Calculated properties

## TiSi2 (Fddd), randomly placed Cr atoms on Ti sites, 11.9 per 100 lattice sites, or 36% of the Ti sites, begun with parallel moments
LDA on PBEsol geometries results
mean absolute local magnetic moment: 0.00 μ_B
largest local magnetic moment magnitude: 0.01 μ_B

## AlCo (#221), anti-site disordering, chemical long-range order 0.75 (1 ordered, 0 random), spin-polarized from a ferromagnetic start
LDA on PBEsol geometries results
remark: from only two cells
mean absolute local magnetic moment: 0.18 μ_B
largest local magnetic moment magnitude: 1.62 μ_B

## Si2V (#180), oxygen atoms inserted at random interstitial positions, 3.2 per 100 host sites, ferromagnetic initial configuration
r2SCAN on PBEsol geometries results
remark: the interstitials may not be on their most stable site; this functional tends to overestimate metals' moments
mean absolute local magnetic moment: 0.04 μ_B
largest local magnetic moment magnitude: 0.83 μ_B